First-principles data

rhombohedral RbNbI6 (rubidium niobium iodide) (R-3) by DFT (r2SCAN) -> Voigt–Reuss–Hill shear modulus 3.91 GPa, Hill Young's modulus E_H 10.24 GPa, C11 11.63 GPa, C12 4.98 GPa, C13 7.95 GPa, C33 20.47 GPa
monoclinic intermetallic Ti7FeCo5 (Cm) by EAM (force field) (remark: doubtful: it relaxed to a cell whose proportions differ from the given one's by over 8%) -> Voigt–Reuss–Hill shear modulus 46.48 GPa, Hill Young's modulus E_H 125.6 GPa, largest normal-mode wavenumber at the simulation cell's Brillouin-zone center 375.9 cm⁻¹, excess enthalpy over a mechanical mixture of R-3m Ti7Co6 and R-3m Ti7Fe6 -1.606 meV/atom, Hill-averaged Poisson ratio 0.351, polycrystalline P-wave velocity 5.777 km s⁻¹
cubic intermetallic NbW2Mo (F-43m) by MACE-MPA-0 (machine-learned potential) -> Voigt–Reuss–Hill shear modulus 124.1 GPa, Hill Young's modulus E_H 330.6 GPa, C11 566.8 GPa, C12 207.5 GPa, C44 96.56 GPa, Hill-averaged Poisson ratio 0.332
orthorhombic intermetallic NbWMo4 (Cmm2) by MACE-MPA-0 (machine-learned potential) -> Voigt–Reuss–Hill shear modulus 107.2 GPa, Hill Young's modulus E_H 287.6 GPa, Hill-averaged Poisson ratio 0.341, polycrystalline P-wave velocity 6.261 km s⁻¹, transverse wave speed c_T in a polycrystalline solid 3.075 km s⁻¹, Debye temperature Θ_D from the average sound velocity 407.0 K
orthorhombic BaMgGe (barium magnesium germanide) (Pnma) by DFT-PBEsol -> Voigt–Reuss–Hill shear modulus 23.91 GPa, Hill Young's modulus E_H 58.96 GPa, largest normal-mode wavenumber at the simulation cell's Brillouin-zone center 235.1 cm⁻¹, Hill-averaged Poisson ratio 0.233, polycrystalline P-wave velocity 3.820 km s⁻¹, transverse wave speed c_T in a polycrystalline solid 2.254 km s⁻¹
triclinic Rb2Bi2O5 (rubidium bismuth oxide) (P1) by DFT-PBEsol (remark: doubtful: a reported test of magnetic order or of stability may not show what is said of it) -> Voigt–Reuss–Hill shear modulus 14.31 GPa, Hill Young's modulus E_H 36.33 GPa
orthorhombic intermetallic Fe3Co2Ni7 (Pmmm) by MACE-MPA-0 (machine-learned potential) -> Voigt–Reuss–Hill shear modulus 99.88 GPa, Hill Young's modulus E_H 256.9 GPa, Hill-averaged Poisson ratio 0.286
Mg3CdS4 (P-43m) by hybrid DFT (HSE06) -> Voigt–Reuss–Hill shear modulus 20.43 GPa, Hill Young's modulus E_H 54.98 GPa, excess enthalpy over a mechanical mixture of F-43m CdS and F-43m MgS -0.115 meV/atom, Hill-averaged Poisson ratio 0.345, polycrystalline P-wave velocity 5.572 km s⁻¹, transverse wave speed c_T in a polycrystalline solid 2.708 km s⁻¹
hexagonal Gd3Ag3SiGe2 (P-6) by SevenNet-0 (machine-learned potential) -> Voigt–Reuss–Hill shear modulus 29.63 GPa, Hill Young's modulus E_H 79.33 GPa, largest normal-mode wavenumber at the simulation cell's Brillouin-zone center 235.1 cm⁻¹, excess enthalpy over a mechanical mixture of P-62m GdAgSi and P-62m GdAgGe 2.230 meV/atom, Hill-averaged Poisson ratio 0.339, polycrystalline P-wave velocity 3.803 km s⁻¹
cubic SrTiO3 (Pm-3m) by rigid-ion Morse (force field) -> Voigt–Reuss–Hill shear modulus 96.32 GPa, Hill Young's modulus E_H 242.8 GPa, C11 255.1 GPa, C12 125.9 GPa, C44 125.9 GPa, Hill-averaged Poisson ratio 0.261; vs lab value: shear modulus 116.8 GPa, Young's modulus 267 GPa, C11 316 GPa (cubic perovskite), C12 102.5 GPa (cubic perovskite, single crystal, 295 K), C44 122 GPa (cubic perovskite), Poisson's ratio 0.232 (bulk)
monoclinic MoInO4 (molybdenum indium oxide) (P21/c) by DFT-PBEsol -> Voigt–Reuss–Hill shear modulus 58.46 GPa, Hill Young's modulus E_H 156.2 GPa, Hill-averaged Poisson ratio 0.336, polycrystalline P-wave velocity 6.092 km s⁻¹, transverse wave speed c_T in a polycrystalline solid 3.025 km s⁻¹, Debye temperature Θ_D from the average sound velocity 442.7 K
tetragonal CdZnTe2 (cadmium zinc telluride) (I-42d) by PET-OMat-S (machine-learned potential) -> Voigt–Reuss–Hill shear modulus 17.43 GPa, Hill Young's modulus E_H 45.34 GPa, C11 52.93 GPa, C12 31.28 GPa, C13 30.53 GPa, C33 51.35 GPa